Simulation summary

| Crystal | Symmetry | Case | Functional | Result |
|---|---|---|---|---|
| S2Se2SnV | Pm, monoclinic | under biaxial strain of +4.5% in the (100) plane | LDA | theoretical energy band gap 0.00 eV |
| Ba2ScBiN6 | P4/mmm | +2.4% uniaxial strain along [110], other dimensions held | HISS | density of states within about 0.2 eV of the Fermi energy 0.566 states/eV per atom; strain energy 1.581 meV atom⁻¹; axial stress under uniaxial loading (tensile positive) 1.697 GPa |